compound	symmetry	functional	formation energy [eV per atom]	lab value
RbVO3	Pbcm	r2SCAN meta-GGA	-2.54	-
CdAlAsSe	R3m	r2SCAN+rVV10	-0.66	-
alpha-AuSe	-	r2SCAN+rVV10	-0.09	AuSe (α, C2/m): formation enthalpy -1.9 kcal/mol (298 K)
U(P2S6)2	I41/a	r2SCAN+rVV10	-0.54	-
Ba3MnSb2O9	C2/c	r2SCAN+U	-2.48	-
AgSc(SO4)2	C2/m	r2SCAN meta-GGA	-1.86	-
Nb5Al2C3	R-3m	r2SCAN meta-GGA	-0.62	-
MgCd3O4	P-43m	r2SCAN meta-GGA	-1.58	-
Cu6SnWS8	F-43m	r2SCAN meta-GGA	-0.49	-
Cd2Sn2AsP3	C2	r2SCAN+rVV10	-0.17	-
MnAsO4·H2O	C2/c	r2SCAN+U	-1.52	-
TiOCl	Pmmn	r2SCAN+U+rVV10	-2.66	formation enthalpy -180 kcal/mol (298 K)
pyrochroite Mn(OH)2	P-3m1	r2SCAN+U+rVV10	-1.47	formation enthalpy -695.4 kJ/mol (298 K, precipitated)
LiZnAsO4·H2O	Pna21	r2SCAN meta-GGA	-1.54	-
CaNbF6	C2/m	r2SCAN meta-GGA	-3.62	-
PrY3S6	P21/m	r2SCAN meta-GGA	-2.42	-